La2Pd5Si (space group I4mm) by r²SCAN -> atomic volume 21 Å3/atom